Calculations on Ba6Os2N6O in R-3 with DFT (r2SCAN) yield a cell parameter a of 8.086 Å and a lattice constant c of 17.31 Å. With hybrid DFT (HSE06), we obtain for Pd substituting for V in Ti2VO6 in C222 (1 in 4) an electronic DOS in a window of about ±0.4 eV centered on the Fermi energy of 0.000 states/eV per atom, a total magnetization of the cell of 1 μ_B and a largest local magnetic moment (spin contribution) of 0.756 μ_B. With DFT (r2SCAN), we obtain for Y3Fe4Si4 in I-42m a cell parameter a of 7.077 Å and a lattice constant c of 7.076 Å. Calculations on Be substituting for N (site 1 of 2) in IrN2 in P21/c (1 in 24) with DFT (r2SCAN) yield a cell parameter a of 4.873 Å, a lattice parameter b of 4.895 Å, a lattice constant c of 4.921 Å, a mean distance between the dopant and the closest atom of 1.484 Å and a lattice volume change on a per-atom basis of 1.327 %. With DFT (r2SCAN), we obtain for the (001) surface of ferberite (FeWO4) in P2/c (9.8 Å film) an electron affinity (EA) of 5.2 eV. Calculations on Pb_Sn (8-fold site) in La2Rh4AgSn3 in C222 (1/9 substitution) with hybrid DFT (HSE06) yield an electronic DOS in a window of about ±0.4 eV centered on the Fermi energy of 0.433 states/eV per atom. Calculations on Ti4Al (100) in Imma (4.4 Å thin film) with rev-vdW-DF2 (remark: doubtful: it includes the strain energy of another functional's geometry) yield a surface energy per unit area of 2.0 J m⁻². With hybrid DFT (HSE06), we obtain for Vac_Ni^{×} (site 3 of 3) in CoNi7 in P-6m2 (simulation box of 24 atoms) (remark: doubtful: the cells may be in different spin or electronic states, so their differences needn't come from the stated change) an electronic DOS in a window of about ±0.4 eV centered on the Fermi energy of 0.229 states/eV per atom, a near-EF spin polarization of -14.54 %, a total magnetization of the cell of 23.28 μ_B and a largest local magnetic moment (spin contribution) of 2.178 μ_B. With hybrid DFT (HSE06), we obtain for Ni_W^{×} in Ti2WNi in Fm-3m (simulation box of 32 atoms) an electronic DOS in a window of about ±0.4 eV centered on the Fermi energy of 0.529 states/eV per atom. With AM05, we obtain for Ca2Pd4ZnSb3 in P-4m2 an electronic DOS in a window of about ±0.4 eV centered on the Fermi energy of 0.427 states/eV per atom. With PET-OMAD-S (machine-learned potential), we obtain for the (10-11) surface of MgAg3Ga3 in R-3m (12.6 Å film) a surface energy per unit area of 0.6 J m⁻². Calculations on Vac_P^{×} in Mg2Fe3P in R-3m (24-atom host supercell, chemical potentials taken from the elemental phases) with DFT (r2SCAN) (remark: not the ground state) yield an energy of formation of 3.5 eV. With SevenNet-l3i5 (machine-learned potential), we obtain for Hg_Zn (next to 4 S) in Zn5S2Te3 in I-4m2 (1/15 substitution) a substitution energy E_sub of 1.1 eV. Calculations on a neutral Co vacancy (site 1 of 3) in NbCoAl in Amm2 (36-atom cell, from the pure elements) with DFT (PBEsol) yield an energy of formation of 2.4 eV. Calculations on Ta2NiGe in P21/m with r²SCAN+rVV10 yield a formation energy from the elements of -0.4 eV atom⁻¹. With DFT (PBEsol), we obtain for Cu substituting for Co (site 2 of 3) in Y2FeCo3Si4 in P-4m2 (1 in 12) an electronic DOS in a window of about ±0.4 eV centered on the Fermi energy of 0.623 states/eV per atom.